Calculations on CoH₃AsO₆ (No. 4) with r²SCAN+rVV10 (remark: the magnetic order is undecided) yield a net magnetic moment of 0.0 μB/atom. With r²SCAN+D3, we obtain for CaGd₂Te₂S₂ (No. 166) a net magnetic moment of 0.0 μB/atom. With r²SCAN+U, we obtain for olivine-type LiMnAsO₄ a net magnetic moment of 0.0 μB/atom. Calculations on CuAu-type CuInS₂ with PBE yield a net magnetic moment of 0.0 μB/atom.